According to vdW-DF2, monoclinic MnAg$_2$Au$_6$Cu$_2$ (C2/m) (remark: doubtful: it includes the strain energy of another functional's geometry) has an energy of mixing from MnAu8Cu2 and MnAg8Cu2 in the C2/m structure of -21.35 meV/atom.